Computed values

Calculations on a free-standing 2.53 nm diameter [100] nanowire of ScAl3 (Pm-3m) (120 atoms per unit cell, composition Al90Sc30) with RPBE on rescaled r2SCAN geometries (remark: not checked against measurements) yield an energy per atom relative to the bulk crystal at 0 K of 0.234 eV atom⁻¹ and an excess energy normalized by the nominal surface area at 0 K of 1.35 J m-2.

Calculations on a free-standing 1.91 nm thick (111) film of TaN (Fm-3m) (15-layer slab, Ta-terminated on both sides) with PBEsol on rescaled r2SCAN geometries (remark: not checked against measurements) yield a formation energy per atom relative to the bulk compound at 0 K (chemical potential of excess atoms taken from tantalum metal) of 0.183 eV atom⁻¹ and a surface energy per nominal area at 0 K (excess atoms referenced to Ta metal) of 2.65 J m-2.

With PBEsol on rescaled r2SCAN geometries, we obtain for a free-standing 2.33 nm diameter [100] nanowire of NiAl (Pm-3m) (104 atoms per repeat, as Al52Ni52) (remark: not checked against measurements) an energy per atom relative to the bulk crystal at 0 K of 0.286 eV atom⁻¹ and an excess energy normalized by the nominal surface area at 0 K of 2.27 J m-2.

With DFT-r2SCAN, we obtain for a free-standing 1.27 nm thick (10-10) film of Ti (P63/mmc) (10 atomic layers, both faces Ti-terminated and cut 0.85 Å above the next layer) (remark: not checked against measurements; magnetic here, unlike the bulk, perhaps spuriously) an energy per atom relative to the bulk crystal at 0 K of 0.362 eV atom⁻¹ and an excess energy normalized by the nominal surface area at 0 K of 2.13 J m-2.

With DFT-r2SCAN, we obtain for a free-standing 0.33 nm thick (101) film of Pt2Si (I4/mmm) (3-atomic-layer slab, Pt-terminated on both sides, unrelaxed spacing of 0.82 Å to the subsurface Si layer) (remark: not checked against measurements) an energy per atom relative to the bulk crystal at 0 K of 0.937 eV atom⁻¹ and an excess energy normalized by the nominal surface area at 0 K of 1.60 J m-2.

Calculations on a free-standing 3.12 nm thick (111) film of Al2Au (Fm-3m) (27-atomic-layer slab, Al-terminated on both sides, unrelaxed spacing of 0.87 Å to the subsurface Au layer) with PBEsol on rescaled r2SCAN geometries (remark: not checked against measurements) yield an energy per atom relative to the bulk crystal at 0 K of 0.089 eV atom⁻¹ and an excess energy normalized by the nominal surface area at 0 K of 1.23 J m-2.

With RPBE on rescaled r2SCAN geometries, we obtain for a free-standing 0.66 nm diameter [2-1-10] nanowire of Al3Ni2 (P-3m1) (10 atoms per unit cell, composition Al6Ni4) (remark: not checked against measurements) an energy per atom relative to the bulk crystal at 0 K of 0.967 eV atom⁻¹ and an excess energy normalized by the nominal surface area at 0 K of 1.82 J m-2.

Calculations on a free-standing 1.04 nm thick (0001) film of Al3Pt2 (P-3m1) (10-atomic-layer slab, Al-terminated on both sides, unrelaxed spacing of 0.97 Å to the subsurface Pt layer) with PBEsol on rescaled r2SCAN geometries (remark: not checked against measurements) yield an energy per atom relative to the bulk crystal at 0 K of 0.307 eV atom⁻¹ and an excess energy normalized by the nominal surface area at 0 K of 1.61 J m-2.

With DFT-r2SCAN, we obtain for a free-standing 0.59 nm diameter [2-1-10] nanowire of NbSi2 (P6222) (9 atoms per unit cell, composition Nb3Si6) (remark: not checked against measurements; partly reconstructed from the ideal cut; magnetic here, unlike the bulk, perhaps spuriously) an energy per atom relative to the bulk crystal at 0 K of 1.286 eV atom⁻¹ and an excess energy normalized by the nominal surface area at 0 K of 2.08 J m-2.

Calculations on a free-standing 0.85 nm diameter [2-1-10] nanowire of Al3Ir (P63/mmc) (16 atoms per repeat, as Al12Ir4) with PBEsol on rescaled r2SCAN geometries (remark: not checked against measurements; partly reconstructed from the ideal cut) yield an energy per atom relative to the bulk crystal at 0 K of 0.740 eV atom⁻¹ and an excess energy normalized by the nominal surface area at 0 K of 1.66 J m-2.